DFT results

| Crystal | Symmetry | Functional | Volume [Å^3/atom] |
|---|---|---|---|
| Ag4IrCu | I422, No. 97 | PBEsol | 16 |